Simulation summary

Calculations on C at a subsurface interstitial site of the Ni-terminated δ-phase Ni2Si(100) surface (in the b < a < c setting, C surface density 1.9 atoms/nm², most stable site at depth d, 2.15 Å ≤ d ≤ 4.3 Å) with rev-vdW-DF2 (remark: this method missed its lab check on pure metals; the clean slab may be magnetic) yield an absorption energy E_abs (C from gaseous CH4 minus 2 H2, negative values exothermic) of 3.68 eV.
With rev-vdW-DF2, we obtain for subsurface interstitial S under the Pt(111) surface (2.1 S atoms/nm², most stable site up to 2.15 Å deep) (remark: this method missed its lab check on pure metals) an absorption energy E_abs (S from gaseous H2S minus H2, negative values exothermic) of 0.74 eV and an energy relative to the adsorbed state S* of 2.83 eV.
Calculations on subsurface chlorine occupying an interstitial position in Si-terminated IrSi(011) (in the b < a < c setting, Cl surface density 1.3 atoms/nm², most stable site at depth d, 2.15 Å ≤ d ≤ 4.3 Å) with BEEF-vdW on rescaled rev-vdW-DF2 geometries (remark: the same calculation in rev-vdW-DF2 missed its lab check on pure metals; a whole plane shifted sideways, so it may depend on the slab's size; metastable, as a structure with a displaced host atom lies lower) yield a ΔE_abs(Cl) vs. HCl(g) − ½ H2(g) (< 0 exothermic) of 4.98 eV and an energy relative to the adsorbed state Cl* of 6.33 eV.
With r2SCAN+rVV10 on rescaled rev-vdW-DF2 geometries, we obtain for an interstitial hydrogen impurity just beneath the (100) face of rhodium (1.7 hydrogen atoms per nm², in the most stable of the sites lying 2.15 to 4.3 Å under the surface) an absorption energy per H atom with respect to H2 gas (negative when exothermic) of 0.24 eV.
With rev-vdW-DF2, we obtain for subsurface interstitial C under the ferromagnetic Co(0001) surface (2.1 carbon atoms per nm², in the most stable of the sites lying 2.15 to 4.3 Å under the surface) (remark: this method missed its lab check on pure metals) an absorption energy E_abs (C from gaseous CH4 minus 2 H2, negative values exothermic) of 1.91 eV and an energy relative to the adsorbed state C* of 0.02 eV.
Calculations on an interstitial nitrogen impurity just beneath the (100) face of molybdenum (1.3 N atoms/nm², lowest-energy site within 2.15 Å below the surface) with RPBE on rescaled rev-vdW-DF2 geometries (remark: the same calculation in rev-vdW-DF2 missed its lab check on pure metals; run without spin, though it may be magnetic) yield an E_abs(N) vs. NH3(g) − 3/2 H2(g) (exothermic if < 0) of 1.02 eV.
Calculations on subsurface sulfur occupying an interstitial position in Si-terminated PtSi(011) (in the b < a < c setting, S surface density 1.3 atoms/nm², most stable site at depth d, 2.37 Å ≤ d ≤ 4.73 Å) with BEEF-vdW on rescaled rev-vdW-DF2 geometries (remark: the same calculation in rev-vdW-DF2 missed its lab check on pure metals; metastable, as a structure with a displaced host atom lies lower) yield an absorption energy E_abs (S from gaseous H2S minus H2, negative values exothermic) of 3.45 eV and an energy relative to the adsorbed state S* of 4.37 eV.
With RPBE on rescaled rev-vdW-DF2 geometries, we obtain for subsurface interstitial B under the Si/Ti-terminated TiSi(210) surface (axes b < c < a, 1.0 B atoms/nm², most stable site up to 2.15 Å deep) (remark: the same calculation in rev-vdW-DF2 missed its lab check on pure metals; run without spin, though it may be magnetic; a host atom moved far off its site) an E_abs(B) vs. BH3(g) − 3/2 H2(g) (exothermic if < 0) of -0.75 eV and an energy relative to the adsorbed state B* of -1.47 eV.
Calculations on F absorbed interstitially just beneath the NiSi(010) surface with Ni/Si termination (axis convention b < a < c, θ(F) = 1.7 nm⁻², preferred site 0–2.15 Å deep) with BEEF-vdW on rescaled rev-vdW-DF2 geometries (remark: the same calculation in rev-vdW-DF2 missed its lab check on pure metals; metastable, as a structure with a displaced host atom lies lower) yield a ΔE_abs(F) vs. HF(g) − ½ H2(g) (< 0 exothermic) of 2.39 eV and an energy relative to the adsorbed state F* of 3.97 eV.
Calculations on subsurface chlorine occupying an interstitial position in Si-terminated NbSi2(10-12) (1.0 chlorine atoms per nm², in the most stable of the sites lying 2.15 to 4.3 Å under the surface) with BEEF-vdW on rescaled rev-vdW-DF2 geometries (remark: the same calculation in rev-vdW-DF2 missed its lab check on pure metals; metastable, as a structure with a displaced host atom lies over 1 eV lower) yield a ΔE_abs(Cl) vs. HCl(g) − ½ H2(g) (< 0 exothermic) of 6.42 eV.
Calculations on subsurface interstitial Cl under the Al-terminated θ-CuAl2(001) surface (1.4 Cl atoms/nm², most stable site 2.15 to 5 Å deep) with BEEF-vdW on rescaled rev-vdW-DF2 geometries (remark: the same calculation in rev-vdW-DF2 missed its lab check on pure metals; metastable, as a structure with a displaced host atom lies lower) yield a ΔE_abs(Cl) vs. HCl(g) − ½ H2(g) (< 0 exothermic) of 2.41 eV and an energy relative to the adsorbed state Cl* of 3.97 eV.
With BEEF-vdW on rescaled rev-vdW-DF2 geometries, we obtain for subsurface oxygen occupying an interstitial position in Sc-terminated ScSi(010) (c < a < b axes, O loading 1.7 atoms/nm², preferred subsurface site, depth 0–2.15 Å) (remark: the same calculation in rev-vdW-DF2 missed its lab check on pure metals; run without spin, though it may be magnetic) an absorption energy E_abs (O from gaseous H2O minus H2, negative values exothermic) of -0.33 eV and an energy relative to the adsorbed state O* of 1.08 eV.
Calculations on subsurface S_i at the Si-terminated C49-TiSi2(021) surface (axes a < c < b, 1.2 S atoms/nm², most stable site up to 2.37 Å deep) with RPBE on rescaled rev-vdW-DF2 geometries (remark: the same calculation in rev-vdW-DF2 missed its lab check on pure metals; the real surface would probably be partly covered by its own adatoms; a host atom moved far off its site; metastable, as a structure with a displaced host atom lies over 1 eV lower) yield an absorption energy E_abs (S from gaseous H2S minus H2, negative values exothermic) of 3.12 eV and an energy relative to the adsorbed state S* of 4.59 eV.